Crystal	System	Method	Remark	Frequency of the highest harmonic H mode [cm⁻¹]	net Bader charge of H [e]
H at an interstitial site in low-density amorphous InGaZnO4, ρ = 5.53 g cm⁻³	charge state -1, H–In bonds 1.91 and 2.02 Å, H–Zn bond 2.18 Å, shortest H–O distance 2.42 Å	DFT (r2SCAN)	a learned potential made the glass; this method's wavenumbers just missed their lab check	1341	-0.48